## SO<sub>2</sub> (sulfur(IV) oxide) (Fm-3m)
vdW-DF2 results
E − E(Aea2): 1330 meV per atom